Computed values

[hybrid DFT (HSE06)] OsCuO₄ in Cmmm, #65: calculated Eg^dir = 1.75 eV, D_calc = 8.33 g/cm^3, energy above the convex hull of competing phases = 11 meV atom⁻¹
[hybrid DFT (HSE06)] SbAs3O6 in P4332: calculated Eg^dir = 4.95 eV
[hybrid DFT (HSE06)] CsSe₄S₅ in P1̄, #2: calculated Eg^dir = 1.43 eV
[hybrid DFT (HSE06)] TiNiTeO₆ in P312, #149: calculated Eg^dir = 4.17 eV, D_calc = 5.58 g/cm^3, energy above the convex hull of competing phases = 63 meV atom⁻¹
[hybrid DFT (HSE06)] IrIn₁₅O₂₄ in R3̄, #148: calculated Eg^dir = 1.05 eV, calculated band gap with SOC = 0.71 eV, D_calc = 7.41 g/cm^3, energy above the convex hull of competing phases = 6 meV atom⁻¹
[hybrid DFT (HSE06)] Al₂RbCsTe₄ in C2/c, #15: calculated Eg^dir = 2.86 eV, calculated band gap with SOC = 2.78 eV
[hybrid DFT (HSE06)] LiOH in P4/nmm, #129: calculated Eg^dir = 6.11 eV
[HSE06+D3] 2H-SiC in P63mc: calculated Eg^dir = 5.11 eV, D_calc = 3.31 g/cm^3, energy above the convex hull of competing phases = -350 meV atom⁻¹; vs measured: density = 3.2 g/cm³ (2H wurtzite, single crystal, X-ray density, X-ray diffraction); SiC (3C, F-43m): smallest direct gap = 6.0 eV (298 K)
[hybrid DFT (HSE06)] V2Mo2O11 in P21/m: calculated Eg^dir = 3.32 eV, calculated band gap with SOC = 2.70 eV
[hybrid DFT (HSE06)] Sc₂S₃ in P1̄, #2: calculated Eg^dir = 2.66 eV; vs measured: Sc2S3 (Fddd): band gap = 2.8 eV
[hybrid DFT (HSE06)] ZnOsWMg in F4̄3m, #216: calculated Eg^dir = 1.18 eV, calculated band gap with SOC = 0.09 eV
[r²SCANh] In₁₄PtGe₆S₂₈ in P1̄, #2: calculated Eg^dir = 1.90 eV, D_calc = 4.59 g/cm^3, energy above the convex hull of competing phases = 122 meV atom⁻¹